Calculated properties

* monoclinic V2O3: r²SCAN+U (remark: the magnetic order is undecided) max. atomic moment 1.46 Bohr magnetons, magnetisation μ_0M 0.00 T [experimental value: ordered moment 1.2 μB (monoclinic, for V, antiferromagnetic phase)]
* Mg4VO5 (C2/m), temperature: 300: Boltzmann equation in the hybrid HSE06 (remark: without scattering by spins) average lattice thermal conductivity at 300 K (HSE06) 27.0 W m⁻¹ K⁻¹, phonon thermal conductivity κ_ph in the direction where it is lowest, from the Boltzmann equation with HSE06 at 300 K 20.38 W m⁻¹ K⁻¹, lattice thermal conductivity anisotropy ratio κ_max/κ_min at 300 K (BTE, HSE06) 1.64
* Hf2B3 (Cmcm): the bands' velocities (r²SCAN, with PBEsol's spin-orbit correction) plasma frequency (r2SCAN, with any SOC correction) 4.21 eV
* BaSrPtZn (Amm2): DFT-r2SCAN net spin moment 0.00 μB/atom
* TiMoAs2 (Pmc21), (110) surface: DFT-r2SCAN surface energy per unit area 1.38 J m⁻²
* hexagonal ZnTiO3: DFT-r2SCAN κ_L along the highest-κ direction at 300 K (r2SCAN, BTE) 6.45 W m⁻¹ K⁻¹, r2SCAN gain in phonon thermal conductivity at 300 K with all elements monoisotopic 0.82 %
* Lu2Te3 (Fddd): HSEsol ΔH_f -1.56 eV atom⁻¹
* MoTe2 (R3m): strained cells' stresses (r²SCAN+rVV10) longitudinal modulus used as AMSET input 75 GPa